First-principles data

rev-vdW-DF2 gives O<sub>2</sub>* → 2 O* on Ir(100) (remark: it probably has a faster way to split) a transition-state O–O bond length for the bond being broken of 1.61 angstrom, a magnitude of the imaginary frequency at the transition state in the rigid-slab approximation of 447 cm-1, a net charge on the adsorbate at the saddle point (Bader partitioning) of -0.82 e and a zero-point energy correction to the forward activation energy of -0.03 eV.
r2SCAN+rVV10 predicts that a free-standing (110) film of 2 cation layers cut from tetragonal (P42/nmc) HfO2 (indexed on a 3.6 × 3.6 × 5.2 Å cell, in-plane lattice relaxed, with areas as cut, bare) (remark: not checked against measurements) has an energy of the uncleaved crystal above the bulk monoclinic phase (space group P21/c) of 127.8 meV per cation.
PBEsol predicts that Mn2 cluster on Ti(0001) (lowest-energy geometry found, no chemical reaction with the support) (remark: the same calculation in r2SCAN+rVV10 missed its lab check; includes a change of the slab's own moment; the program warned about an electronic state; the slab's magnetism may be an artefact; its magnetic state differs between methods) has an average adatom–adatom binding energy per atom of the cluster, isolated-adatom reference (positive = attractive) of 0.11 eV, a dissociation energy for loss of one atom as an isolated adatom of 0.22 eV and an E<sub>b</sub>/n relative to isolated gas-phase atoms (positive = bound) of 3.80 eV.
optB88-vdW//rev-vdW-DF2 gives the overall reaction WCl<sub>6</sub>(g) + 6 HI(g) → W(s) + 3 I2(g) + 6 HCl(g) (remark: this method missed its lab check, putting depositions too far uphill) a ΔE<sub>el</sub> for the reaction of 1.55 eV, a ΔG<sub>rxn</sub> (200 °C, each gas at 1 bar) of 0.34 eV, a ΔG<sub>rxn</sub> (300 °C, each gas at 1 bar) of 0.07 eV and a ΔG<sub>rxn</sub> (400 °C, each gas at 1 bar) of -0.20 eV.
r2SCAN with semicore states predicts that an O atom (bonded to 2 Ga and 1 Zn at 1.81 to 2.05 Å) in In-Ga-Zn oxide (amorphous, 1:4:1 metal atomic ratio) (pristine, quenched model 8) (remark: such values missed their lab check; a learned potential made the glass) has an oxygen-17 quadrupolar coupling C_Q of 4.91 MHz.
r2SCAN predicts that ZrC (zirconium carbide) in Fm-3m ([111] tensile deformation with full transverse and shear relaxation) has a stiffness of the softest long-wavelength acoustic mode at a tensile strain of 12.5% of 75.3 GPa and a stiffness of the softest long-wavelength acoustic mode at a tensile strain of 15% of 53.1 GPa.
r2SCAN+rVV10 gives the reaction O-H* + Ti(OEt)4 → O-Ti(OEt)3* + EtOH (first ligand exchange) on hydroxylated α-Al<sub>2</sub>O<sub>3</sub>(0001) surface with 15.3 nm⁻² of bridging OH (in-plane supercell area of 1.37 nm²) (remark: not checked against measurements) an adsorption energy E<sub>ads</sub> of the reactant (negative = exothermic) of -1.65 eV, a ΔE<sub>rxn</sub> (separated reactants → separated products) of -0.93 eV, an E(separated products) − E(separated reactants) at the best site found of -1.25 eV, an energy change on going from infinitely separated reactants to surface-bound products, before any desorb of -1.86 eV and a ΔE for desorption of the volatile product of 0.94 eV.
r2SCAN with HSE06 band edges + a polaron self-interaction correction gives magnesium-site potassium in MgZnO<sub>2</sub> (magnesium zinc oxide) in Pmc2<sub>1</sub> (ordered alloy, under the most favorable growth conditions for the defect, Δμ_K = -1.68 eV and Δμ_Mg = -4.85 eV relative to the elemental phases) (remark: the host itself is unstable; the chemical potentials are unsure; not converged with the cell's size; not checked against measurements) a defect formation energy at the valence band maximum (q = 0) of 2.34 eV.
HSE06 predicts that a boron-on-nitrogen antisite defect in cubic BN (charge 0, spin 1, about Cs symmetry, nucleus: B with 3 N at 1.53 to 1.55 Å and 1 B at 1.73 Å, 1.73 Å from the atom with the most spin, mean of 2 alike) (remark: the ground state is unsure; in a test radical the isotropic part was over 25% off the all-electron value) has a principal ¹¹B hyperfine coupling constant of smallest magnitude of 34.1 MHz, an intermediate-magnitude principal value of A(¹¹B) of 34.6 MHz, a ¹¹B principal hyperfine component A<sub>zz</sub> (largest in magnitude) of 75.4 MHz and a core contribution to A<sub>iso</sub>(¹¹B) of -14.2 MHz.
r2SCAN molecular dynamics gives one impact of a neutral 15 eV Ar atom on GaN(0001), with three Cl for every four top Ga atoms (incident along the normal, aimed at a point 0.1 Å from the highest atom, which is Cl, on a line that passes 0.13 Å from Cl 2.1 Å above the top and 0.40 Å from Ga at the top, slab at 0 K, depths below the host's highest atom, negative above it) (remark: the total energy wasn't well conserved; one trajectory, not a mean) a rise in potential energy 1.3 fs into the simulation of -0.02 eV, a rise in potential energy 8.9 fs into the simulation of 0.07 eV, a rise in potential energy 16.6 fs into the simulation of 1.04 eV, a rise in potential energy 25.1 fs into the simulation of 6.12 eV, a rise in potential energy 29.7 fs into the simulation of 8.45 eV and a rise in potential energy 54.2 fs into the simulation of 3.91 eV.
r2SCAN on r2SCAN+rVV10 geometries gives a P atom (bonded to 3 Cl, and to Co of the surface) of intact adsorbed PCl3 on clean CoSi<sub>2</sub>(111) with the surface stacking sequence Si/Co/Si (areal coverage of 0.91 per square nanometer) (remark: at best metastable, as a reacted form is lower) a net Bader charge of the phosphorus atom in the ground state of 1.51 e, a Bader charge on P in the core-hole state, including the charge of the hole of 0.56 e and a number of electrons gained by the adsorbate on core-hole formation from Bader analysis, which overestimates the charge transfer of 1.02.
r2SCAN gives an O atom (bonded to 2 In and 2 Zn; 2.72 Å from the defect) at interstitial H (charge -1; as a hydroxyl; nearest metals Ga at 2.3 Å, Zn at 2.5 Å, In at 2.6 Å, In at 2.8 Å and Zn at 2.8 Å) in amorphous In-Ga-Zn oxide (In:Ga:Zn = 3:1:2) (remark: not checked against measurements; a learned potential made the glass; it may ionize in a larger cell; metals trap two of the electrons, and in HSE06 such forms are almost never as stable as charge +1; without the cell's charged background, about 0.2 eV higher per unit of positive charge; with the core hole its sign may differ) an initial-state O 1s binding energy relative to the average for oxygen in the defect-free film of -0.22 eV and an initial-state chemical shift of the O 1s XPS binding energy from the same atom's defect-free value of -0.17 eV.